Calculated properties

[GFN1-xTB (tight binding)] In2PAs (P-4m2), +2.4% biaxial strain in the (001) plane: E_strain = 5.715 meV per atom, direction-averaged in-plane stress σip (positive for tension) = 1.396 GPa